When MnNaAsO4 (I-4) is calculated with HSEsol (remark: doubtful), the mh* (harmonic average over directions) is 4.402 m₀.

We ran r²SCAN on Pb6STe5 (C2/m) (-1% biaxial strain in the (010) plane) (remark: doubtful) and found that its mh* (harmonic average over directions) is 0.132 m₀.

When IBrCl2 (P-1) is calculated with r2SCAN+D3(BJ), the mh* (harmonic average over directions) is 2.191 m₀, the Voigt–Reuss–Hill shear modulus is 5.74 GPa, the polycrystalline Young's modulus (Hill) is 14.55 GPa and the Poisson's ratio (Voigt–Reuss–Hill average) is 0.266.

We ran r²SCAN on Pb3CdS2Se2 (R3m) and found that its mh* (harmonic average over directions) is 0.304 m₀.

When Ta2MoO8 (Cmm2) (+2.4% biaxial strain in the (100) plane, other dimensions held) is calculated with GGA-PBEsol, the mh* (harmonic average over directions) is 2.550 m₀, the strain energy per atom is 20.39 meV per atom and the ⟨σ∥⟩ (tension positive) is 9.289 GPa.

We ran LDA on Hg2PbS3 (Cc) and found that its mh* (harmonic average over directions) is 0.715 m₀.

We ran mBJ on GaO (Imm2) (remark: doubtful) and found that its mh* (harmonic average over directions) is 0.748 m₀.

When BAs (P42/mnm) is calculated with GGA-PBEsol, the mh* (harmonic average over directions) is 0.309 m₀.

When Nb2Rh2InSb (I-42d) is calculated with MS0, the mh* (harmonic average over directions) is 0.311 m₀.

When Cd3Mg2Se4Te (R3m) is calculated with r2SCAN+rVV10, the mh* (harmonic average over directions) is 0.351 m₀.

When β-acetonitrile (C2H3N) (Cmc21) (at 4 GPa) is calculated with GLLB-SC, the mh* (harmonic average over directions) is 1.482 m₀.

When C6H4S4 (P21/c) (at p = 3 GPa) is calculated with r2SCAN+rVV10, the mh* (harmonic average over directions) is 1.563 m₀.

We ran rVV10 on C18H12P4 (P-1) (at p = 2 GPa) and found that its mh* (harmonic average over directions) is 0.545 m₀.

When Pb3Mg2S3Se2 (Imm2) (-1% (001) biaxial strain) is calculated with GGA-PBEsol, the mh* (harmonic average over directions) is 0.229 m₀, the strain energy per atom is 1.750 meV per atom and the ⟨σ∥⟩ (tension positive) is -1.156 GPa.

When C6H18AlCl3N2 (Pnma) is calculated with r2SCAN+D4 (remark: doubtful), the mh* (harmonic average over directions) is 3.103 m₀.

When MnLi2SiSe4 (I-42m) (+2.25% equibiaxial strain in (001), other strain components zero) is calculated with MS2, the mh* (harmonic average over directions) is 1.642 m₀ and the largest local magnetic moment (spin contribution) is 4.324 Bohr magnetons.